Calculated properties

HISS gives Nb₂VSi₂ (space group P4/mbm) a density of states within about 0.2 eV of the Fermi level of 0.386 states/eV per atom.
r2SCAN predicts that a neutral vacant Ir site in MgIr₂O₆ (space group P4₂/mnm) (36-atom cell) has a mean outward shift of the defect site's first shell of neighbours of 0.165 Å and a largest shift of a host atom of 0.383 Å.
r2SCAN+D3(BJ) predicts that a Sb-for-Te substitution (next to 3 Ti) in TiPtTe₄ (space group P-3m1) (1 in 16) has a lattice constant a of 3.933 Å, a lattice constant c of 11.77 Å, a mean distance from the doped site to its 3 nearest neighbours of 2.791 Å and a change in volume per atom of -0.841 %.
PBEsol+SOC gives a Lu-for-Y substitution in YTaN₂ (space group P6₃/mmc) (1 in 8) a density of states within about 0.4 eV of the Fermi level of 0.051 states/eV per atom.
r2SCAN+rVV10 gives TiMo₃S₇Te (space group P3m1) a density of states within about 0.4 eV of the Fermi level of 0.183 states/eV per atom, a spin polarisation near the Fermi level of 34.45 % and a largest spin moment on one atom of 0.475 μB.
HSE06 gives the (100) surface of Pb4SnS5 (space group I4/m) (13.9 Å film) an ionization energy of 4.5 eV.
HISS gives a sheet of 4H-AgI (space group P63mc) (1 layer) an electron affinity of 3.2 eV.
PET-MAD-S 1.6 (machine-learned potential) predicts that In substituting for Ga (5-fold site) in Ca2Zn4Ga3Al (space group C222) (1 in 9) has a substitution energy of 0.4 eV.
HSE06 predicts that the (311) facet of L12 VRh₃ (5.7 Å film) has a theoretical band gap of 0.0 eV.
r2SCAN predicts that Ti₂SiO₆ (space group Cc) (remark: doubtful) has an electron effective mass of 2.52 electron masses.
optB88-vdW predicts that the (001) surface of MgHf2O5 (space group Cmcm) (5.2 Å film) has an electron affinity of 2.1 eV.
HSEsol gives the (110) facet of Fe₂Pt₃Ni (space group P4/mmm) (7.6 Å film) (remark: doubtful: the run may have ended in a false, metastable or unconverged electronic or spin state) a magnetic moment of 1.5 μB per atom.